Computed values

Sc4FeCo3 (P4/mmm) was studied in SevenNet-l3i5 (machine-learned potential) (remark: without LO-TO splitting), where its highest phonon wavenumber at q = 0 (without LO–TO splitting) equals 290 cm^-1.